Calculated properties

| compound | space group | theory | result |
|---|---|---|---|
| CaIrO3 | R-3c | r2SCAN | unscreened Drude ħω_p 2.30 eV; minimum principal-axis bare plasma energy ħω_p,min 2.07 eV; lowest plasmon energy 1.27 eV; width of the transparency window above the plasmon 0.51 eV; solar-weighted absorptance of an optically thick sample 67 %; light transmittance τv of a 10 nm layer 57 % |
| LaScIr | P4/nmm | r2SCAN | total DOS at the Fermi energy calculated with SOC 1.05 per eV per atom; SOC-corrected cohesive energy 5.51 eV/atom |
| Na3Sr(BO3)2 | P-3m1 | r2SCAN | reflectance dip wavelength 580 nm; reflectivity at the dip 2 % |
| TiAlSi | #63 | r2SCAN | G-modulus 99.1 GPa; Young modulus 236 GPa; Poisson's ratio 0.19; theoretical density 3.83 g cm⁻³; bulk modulus under hydrostatic loading 127 GPa; universal elastic anisotropy index 0.56 |